tetragonal AuZnAl4 (space group P4/mmm) / DFT (r2SCAN) / bare plasma frequency ωpl: 5.81 eV / root-mean-square Fermi velocity: 10.3 ×10⁵ m/s / ρλ: 16.1 ×10⁻¹⁶ Ω m² / minimum plasma frequency: 5.03 eV / largest principal plasma frequency: 6.16 eV / resistivity × MFP along the best axis: 14.1 ×10⁻¹⁶ Ω m²